We ran transition-state theory on r²SCAN+rVV10 on the reaction [C2H6N]* + Ru(C6H6)(chd) → [C2H6N]Ru(C6H6)* + chd (Ru(C6H6)(chd) = (benzene)(1,3-cyclohexadiene)ruthenium) at a full inhibitor layer of bis(dimethylamino)dimethylsilane (bound by SiMe2(NMe2)2 → SiC4H12N* + C2H6N*; 1.1 per nm²), less one molecule per cell, on bare TiN(100) (1.78 nm² cell, gas at 10 Pa) (remark: not checked against measurements; from a constrained structure, not a true saddle; its electronic state is in doubt; the final products' energy is unknown; with estimated vibrations) and found that its log10(net TOF / s⁻¹) at 150 °C, without competing reactions is -36.6, its log10(net TOF / s⁻¹) at 250 °C, without competing reactions is -29.8 and its log10(net TOF / s⁻¹) at 350 °C, without competing reactions is -25.2.
When As-doped Si3Ge (P-4m2, 2.08% of Ge sites substituted, 2.5×10²⁰ cm⁻³) (ordered alloy, periodic dopants (q = 0, site sym. -42m), undoped r2SCAN cell) is calculated with r2SCAN (remark: not checked against measurements), the mean nearest-neighbour distance of arsenic is 2.431 Å, the off-site displacement of the arsenic atom is 0.00 Å and the average first-nearest-neighbor (1NN) distance at the host site prior to substitution is 2.396 Å.